Computed values

Calculations on the O–vacancy complex in W (Pm-3n) (the lowest of the inequivalent W sites, vacancies in equilibrium, under 1 bar each of H2O and H2, if no compound forms) with RPBE on rescaled r²SCAN geometries (remark: not checked against measurements) yield a log10 of the oxygen solubility (atoms per host atom) at 100 °C of -57.3, a log10 of the oxygen solubility (atoms per host atom) at 400 °C of -32.4 and a log10 of the oxygen solubility (atoms per host atom) at 800 °C of -20.7.
With r2SCAN, we obtain for Br trapped at a vacancy of Al in NiAl (Pm-3m) (Br next to 8 Ni and 6 Al, including the vacancy's formation, Br taken from Br2 gas, removed Al referred to the pure element) (remark: not checked against measurements) a solution energy E_sol excluding zero-point energy of 4.58 eV and a solution energy E_sol including zero-point energy of 4.59 eV.
Calculations on the reaction Ru(tmm)(CO)3 → RuC7H6O3(NH2)* (in which the surface's Si-N bond parts, with what it took from the surface in brackets; Ru(tmm)(CO)3 = tricarbonyl(trimethylenemethane)ruthenium) on a-Si₃N₄ with 4.3 NH₂/nm² and 4.3 NH/nm² (1.16 nm² cell) with HSE06-D3(BJ)//r²SCAN+rVV10 (remark: not checked against measurements; its edge-sharing tetrahedra may be unusually reactive; one patch of a glass that a learned potential made; the slab has a lower form) yield a final-state energy with products adsorbed, relative to reactants at infinite separation of -0.72 eV.
With r²SCAN+rVV10, we obtain for a pseudomorphic Ta film on Ti(0001) (2 monolayers) (remark: the slab's magnetism may be an artefact) a vacuum level relative to the Fermi level of 4.99 eV, a minimum first-layer–substrate Ti distance of 2.82 angstrom, an absolute Hirshfeld spin moment per atom of the top layer of 0.00 μ_B and a surface-layer d-band centre with respect to the Fermi level of 1.19 eV.
With PBEsol, we obtain for Pca2₁ Hf₀.₅Zr₀.₅O₂ with 6.25% La on cation sites, compensated by vacancies on 1.56% of O sites ((111) film at -2% biaxial strain, one quasi-random Hf15Zr15La2O63 cell) (remark: not checked against measurements) an average clamped static dielectric constant of 25.0, an out-of-plane static dielectric constant at fixed strain of 27.1, an ε∞ (mean) of 5.28, a clamped static relative permittivity along a (long axis) of 21.9, a static dielectric constant along b at fixed strain of 25.7 and a static dielectric constant along the polar c axis at fixed strain of 27.3.
With r2SCAN, we obtain for an In atom (with a share of the trapped electrons; neighbours O at 2.07, 2.15 and 2.42 Å; nearest metal Zn at 2.80 Å; 2.72 Å from the defect) at interstitial H (charge -1; as a hydroxyl; nearest metals Zn at 2.5 Å, Zn at 2.6 Å, In at 2.7 Å, In at 2.8 Å and Zn at 2.9 Å) in amorphous In-Ga-Zn oxide (In:Ga:Zn = 1:1:4) (remark: not checked against measurements; a learned potential made the glass; it may ionize in a larger cell; metals trap two of the electrons, and in HSE06 such forms are almost never as stable as charge +1; without the cell's charged background, about 0.2 eV higher per unit of positive charge; with the core hole its sign may differ) an In 1s binding energy shift without final-state effects, relative to the In average in the defect-free film of 0.08 eV and a ΔEB(In 1s, initial state) with respect to the same site in the defect-free cell of 0.12 eV.
Calculations on the H₃O⁺-assisted cleavage of the Si–N bond of Si(NH₂)₂F-NHSiH₃ (a Si3N4 model cluster) by H₃PO₄ in water (3 further explicit waters, etchant at 1 mol/L, its parts already together, an alternative to the lowest path found, associative path) with LC-ωPBE-D3(BJ)/SMD//B3LYP-D4 (remark: this method missed its lab check; ωB97M-V's Si-N barriers are far below those from measured etch rates) yield a maximum Gibbs energy rise from the reactants or any minimum to a later transition state at 25 °C of 50.5 kJ/mol.
Calculations on OH-covered am-InGaZnO₄ in a rearranged geometry, with 6.9 × 10¹⁴ OH/cm² replaced by F (1.16 nm² cell) with HSE06//r²SCAN+rVV10 (remark: one patch of a glass that a learned potential made) yield a VBM of the upper half of the slab vs. vacuum of -9.18 eV and a lowest unoccupied eigenvalue of the upper half of the slab, aligned to the vacuum level of -5.68 eV.
Calculations on an intermediate of the gas-phase ligand exchange Sc(N(CH3)2)3 + AlH3 → ScH(N(CH3)2)2 + AlH2(N(CH3)2) (singlet, with both the old and the new bonds) with ωB97X-D3(BJ) yield an entropy minus the summed entropies of the isolated reactants, all at 1 bar and 298 K of -162.2 J/(mol K), an internuclear distance R(Sc–Al) of the additional bond between the two reactant fragments of 2.90 angstrom, a Sc–Al Mayer BO (additional inter-reactant bond) of 0.21 and a Hirshfeld group charge Q of the atoms originating from the first reactant of 0.15 e.
Calculations on adsorbed Mo cluster of size n = 6 on an isolated MoS₂ monolayer with a 1/16 fraction of S vacancies in its top S plane (unreacted with the surface) with rev-vdW-DF2 (remark: the same calculation in r2SCAN+rVV10 missed its lab check; the flat form isn't level) yield an energy of the heaped or upright form less the flat-lying form of -0.79 eV.
Calculations on the reaction Si-O + NH3 → Si-NH2 + H-O of one molecule with one Si-O bond in amorphous-phase SiO₂ (at one 1.61 Å bond picked as typical, with the attacked Si bonded to 4 O, and the leaving O to 2 Si at an angle of 158° to the bond) with transition-state theory on r²SCAN+rVV10 (remark: not checked against measurements; a learned potential made the glass; other bonds change too; may be several orders of magnitude too high; includes the molecule's move from another atom, where it may react more easily; no tunnelling or back reaction) yield a log10 of the rate constant in s⁻¹ from the pre-reaction complex at 25 °C of -24.6.
Calculations on the gas-phase reaction Zr(vinyl)(NMe2)3 → ZrH(NMe2)3 + C2H2 with transition-state theory on CCSD(T)//PBE0-D3(BJ) (remark: not checked against measurements) yield a log10 of the high-pressure-limit rate constant in s⁻¹ at 200 °C of -7.8, a log10 of the high-pressure-limit rate constant in s⁻¹ at 300 °C of -4.1 and a log10 of the high-pressure-limit rate constant in s⁻¹ at 400 °C of -1.5.
With r²SCAN-D4/SMD//B3LYP-D4, we obtain for the reaction of the SiO₂ model cluster SiF₃-OSi(OH)₃ with two molecules of HF in water that breaks the Si–O bond (3 further explicit waters, etchant at 1 mol/L, its parts already together, associative path) (remark: this method missed its lab check) a Gibbs energy of the third reaction intermediate (adduct) minus the summed Gibbs energies of the individual reactants at 25 °C of -15.6 kJ/mol, a ΔG‡ of TS4 (Si–O bond scission) measured from the separated reactants at 25 °C of -4.9 kJ/mol and a ΔG of the product complex vs. separated reactants (25 °C) of -18.4 kJ/mol.
With HSE06 on r²SCAN geometries, we obtain for an H atom (neighbours Zn at 1.60 Å (which has 3 O), Zn at 1.71 Å (4 O); nearest O at 2.40 and 2.81 Å) at interstitial H (charge -1; as H on metal; nearest metals Zn at 1.6 Å, Zn at 1.7 Å, In at 2.7 Å, In at 3.4 Å and Ga at 3.6 Å) in In-Ga-Zn oxide (amorphous, 5:1:6 metal atomic ratio) (remark: such values missed their lab check, which had only other elements; a learned potential made the glass; usually not the lowest form at this charge; includes a lasting rearrangement of the glass) a ²H quadrupole coupling constant C_Q of 0.051 MHz and an asymmetry ηQ of the quadrupole coupling tensor of 0.89.
Calculations on 1,3-CHD/Mo(321) (chd: 1,3-cyclohexadiene) with r²SCAN+rVV10//rev-vdW-DF2 (remark: the same calculation in rev-vdW-DF2 missed its lab check) yield a binding energy to the surface (negative if bound) of -3.34 eV and an E_f (vs. CH₄(g), H₂(g)) of 4.06 eV.
Calculations on a silicon vacancy defect paired with a carbon-on-silicon antisite defect (Vac_Si–C_Si) in 4H-SiC (P6₃mc) (4H polytype, charge -3, spin 1/2, on the hexagonal site of Si and the quasi-cubic site of Si, about Cs symmetry, nucleus: C with 1 C at 1.69 Å and 3 Si at 1.92 to 1.95 Å, 2.74 Å from the atom with the most spin) with r²SCAN on HSE06 geometries yield an atomic spin population (Voronoi partitioning) of 0.043 electrons.
Calculations on an isolated neutral B–Ag atom pair (lowest electronic state found, relative to the separate atoms) with scalar-relativistic LDA (remark: not checked against measurements) yield an interaction potential at an internuclear distance of 0.9 Å of 55.52 eV, an interaction potential at an internuclear distance of 1 Å of 32.46 eV, an interaction potential at an internuclear distance of 1.1 Å of 18.87 eV, an interaction potential at an internuclear distance of 1.2 Å of 10.57 eV, an interaction potential at an internuclear distance of 1.3 Å of 5.338 eV and an interaction potential at an internuclear distance of 1.4 Å of 1.993 eV.
With a collision-limit estimate on ωB97M(2)//PBE0-D3(BJ), we obtain for the gas-phase reaction MgCp(NHMe) → MgCp + NHMe (remark: not checked against measurements) a log10 of an upper bound on the high-pressure rate constant in s⁻¹ at 200 °C of -15.6, a log10 of an upper bound on the high-pressure rate constant in s⁻¹ at 300 °C of -9.7 and a log10 of an upper bound on the high-pressure rate constant in s⁻¹ at 400 °C of -5.6.
With harmonic transition-state theory on RPBE//rev-vdW-DF2, we obtain for the surface reaction Ta(C₂H₅)Cl₄* + H* → TaCl₄* + C₂H₆* on the Al-terminated Al₃Ta(110) surface (remark: a lower minimum lies just before the saddle) a lg(kf/s⁻¹) at 200 °C, site-normalised, unit coverages of 8.6, a lg(kf/s⁻¹) at 300 °C, site-normalised, unit coverages of 9.4 and a lg(kf/s⁻¹) at 400 °C, site-normalised, unit coverages of 9.9.
Calculations on the aqueous conversion of [Cu(C3H4N2)(H2O)3]⁺ (tetrahedral, singlet, ligand bound by 1 ring N, protonated at ring N) to [Cu(C3H4N2)(H2O)2]⁺ (trigonal planar, singlet, ligand bound by 1 ring N, protonated at ring N) (balanced by liquid water; ligand, in any protonation state: pyrazole) with ωB97M-V/SMD//B3LYP-D4 with 12 explicit outer waters and a learned potential's vibrations (remark: not checked against measurements; unsure by about 10 kJ/mol) yield a standard Gibbs energy change at 25 °C of 14.0 kJ/mol.
Calculations on H⁺ fragment ion production via e⁻ + AlHCl₂ → AlCl₂ + H⁺ + 2e⁻ in the gas phase with ωB97M-V//ωB97X-D3(BJ) (remark: not checked against measurements) yield a thermochemical threshold at 0 K of 17.07 eV.
With ωB97M(2) with measured sublimation enthalpies, we obtain for the reaction Ru(CH2CHCH2)2(cod)(g) + 14 (CH3)2NNH2(g) → Ru(s) + 14 CH3NCH2(g) + 14 HCN(g) + 25 H2(g) (cod: 1,5-cyclooctadiene) (remark: the same calculation in ωB97M-V missed its lab check) a reaction enthalpy at 298 K of 18.54 eV.
With rev-vdW-DF2, we obtain for the surface dissociation step C₂H₄(ad) → 2 CH₂(ad) on copper(111) (remark: this method missed its lab check; the saddle has no imaginary mode on a rigid slab) an activation energy from the adsorbed reactant of 1.80 eV and a transition-state level on the energy profile, with the gas-phase reactant as zero of 1.38 eV.
Calculations on a gold-for-zinc substitution (Au_Zn) in wurtzite ZnO (P6₃mc) (charge 0, spin 1/2, about Cs symmetry, nucleus: O with 4 Zn at 1.97 to 2.00 Å, 5.31 Å from the atom with the most spin) with HSE06 (remark: rough, as it's sensitive to the k-mesh) yield an isotropic hyperfine interaction with the oxygen-17 nucleus of -3.35 MHz and a ¹⁷O anisotropic hfi parameter (A∥ − a)/2 of -1.36 MHz.
With HISS, we obtain for a lithium-for-hafnium substitution (Li_Hf) in baddeleyite-type HfO₂ (net spin 0 μB at charge -1 and 1 μB at charge -2, in a metastable form at charge -2) (remark: one charge is never the lowest (negative U); one vibration describes it poorly; the host also self-traps holes; such barriers missed their lab check, and real ones can be far lower) a classical barrier to hole trapping by the defect in charge state -2, from configuration-coordinate curves of 0.66 eV.
Calculations on vacancy-assisted diffusion of substitutional fluorine on oxygen sites in alpha-Al₂O₃ (R-3c) (path: the lowest for long-range travel, charge +1) with r2SCAN (remark: a rival form or path lies close; a doubtful electronic state; not checked against measurements) yield a lowest eigenvalue of the saddle-point elastic dipole tensor relative to the orientation-averaged ground state (positive for lattice expansion) of -2.0 eV, an intermediate principal component of the activation elastic dipole, saddle point minus orientation-averaged ground state (positive if it expands the crystal) of 6.1 eV and a maximum eigenvalue of the elastic dipole difference P_saddle − ⟨Pgs⟩, with ⟨ ⟩ the average over orientations (positive = expansive) of 10.6 eV.
Calculations on N substituting for Ge at an extrinsic stacking fault (ESF) on (111) in Ge (Fd-3m) (charge 0, with its carrier, as in a heavily doped crystal, relative to its site in the bulk) with PBEsol on rescaled r²SCAN geometries (VASP) (remark: not checked against measurements) yield a site energy ΔE in a cubic (ABC) stacking environment, 1.2 Å from the central plane of the planar defect of -0.027 eV, a relative energy of the site with local hexagonal stacking at a distance of 2.0 Å from the middle of the fault of -0.028 eV and a site energy ΔE in a cubic (ABC) stacking environment, 5.3 Å from the central plane of the planar defect of -0.050 eV.
Calculations on Cd-doped m-HfO₂ (P21/c), 3.12 cat% Cd, with 1.56% compensating O vacancies (stress-free, one quasi-random Hf31CdO63 cell) with r²SCAN+rVV10 (remark: not checked against measurements) yield a ΔE vs. Pca2_1 of -42.4 meV per formula unit.
With B2GP-PLYP-D3(BJ)//ωB97X-D3(BJ), we obtain for the gas-phase dissociative ionization e⁻ + SiMe3(acac) → SiMe3⁺ + acac + 2 e⁻ (acac: acetylacetonato) (remark: not checked against measurements) a thermochemical threshold at 0 K of 10.44 eV.
With PBEsol on r²SCAN+rVV10 geometries, we obtain for a periodic (100) heterostructure of rutile-structured TiO₂ and GeO₂ (5 and 1 cation planes in turn, stress-free, space group P2/m, the ideal rutile cell's axes) (remark: not checked against measurements) a ⟨Z*aa⟩ of O of -2.87 e, a site-averaged b-axis Born effective charge of oxygen of -2.89 e and an average c-axis Born charge of oxygen of -3.56 e.
Calculations on the gas-phase dissociative ionization e⁻ + nOctSH → CH3CH2CH2CH2CH2CH2CH2CH2⁺ (rearranged) + SH + 2 e⁻ (parent molecule: 1-octanethiol) with CCSD(T)//ωB97X-D3(BJ) (remark: not checked against measurements) yield a thermochemical threshold at 0 K of 10.00 eV.
With r2SCAN, we obtain for RhBe (Pm-3m) (remark: not checked against measurements) a resistivity–mean free path product, constant-λ approximation of 5.48 ×10⁻¹⁶ Ω m².